MgRhP (space group P213), (211) surface by r²SCAN (remark: perhaps lowered by a distortion) => surface formation energy 0.87 J m-2
BaAl2O4 (barium aluminate) (space group P63, hexagonal), (11-20)-oriented surface by r²SCAN => surface formation energy 1.37 J m-2
Cs5Bi2 (space group R-3m), (10-14) surface by r²SCAN => surface formation energy 0.19 J m-2
Zn3Te2Se (13-3) (space group Cc, monoclinic) by r²SCAN+rVV10 => surface formation energy 0.46 J m-2
MgLi2GeTe4 (103) (space group I-4, tetragonal) by r²SCAN+rVV10 => surface formation energy 0.48 J m-2
CaGa2S4 (calcium thiogallate) (space group P21/c, monoclinic), (110)-oriented surface by r²SCAN => surface formation energy 0.55 J m-2
NdCoAl4 (space group Pmma), (101) surface, no spin by r²SCAN => surface formation energy 1.53 J m-2
WLa2SrO7 (110) (space group P21/c, monoclinic) by r²SCAN => surface formation energy 0.97 J m-2
Al10Fe2Y (001) (space group Cmcm, orthorhombic) by r²SCAN => surface formation energy 1.28 J m-2
PbGeSe2 (space group Pm), (110) surface by r²SCAN+rVV10 => surface formation energy 0.30 J m-2
SrMgNiP2O8 (-111) (space group P-1, triclinic) by r²SCAN+U => surface formation energy 0.73 J m-2
Fe2Be (space group I4/mcm), (112) surface by r²SCAN => surface formation energy 2.66 J m-2
Sr3Ge2O7 (001) (space group I4/mmm, tetragonal) by r²SCAN+rVV10 => surface formation energy 0.83 J m-2
AgAlCl4 (silver tetrachloroaluminate) (space group I-4, tetragonal), (001)-oriented surface by r²SCAN+rVV10 => surface formation energy 0.22 J m-2
Ni4DySi (201) (space group Cmmm, orthorhombic), without spin polarization by r²SCAN => surface formation energy 2.07 J m-2
La3MgN (space group Pm-3m), (111) surface by PBEsol => surface formation energy 0.93 J m-2
B2 calcium oxide (310) by r²SCAN (remark: perhaps lowered by a distortion) => surface formation energy 0.60 J m-2 [expt.: CaO (Fm-3m): mean surface energy = 1.31 J/m² (heat of solution)]
ZnNi4Ti3 (11-20) (space group R-3m, rhombohedral) by r²SCAN => surface formation energy 1.84 J m-2
Zn4Cu4Sr3 (105) (space group Immm, orthorhombic) by r²SCAN => surface formation energy 0.81 J m-2
Sn2InS4 (310) (space group Cmmm, orthorhombic) by r²SCAN+rVV10 => surface formation energy 0.28 J m-2
GaAg2Ca (111) (space group Pnma, orthorhombic) by r²SCAN => surface formation energy 0.91 J m-2
SnBeCu2Te4 (211) (space group I-42m, tetragonal) by r²SCAN+rVV10 => surface formation energy 0.53 J m-2
alpha-diniobium carbide (001) (space group Pnma, orthorhombic) by r²SCAN => surface formation energy 3.21 J m-2
Ba2La2MgTi3O12 (space group P1), (11-2) surface by r²SCAN => surface formation energy 1.25 J m-2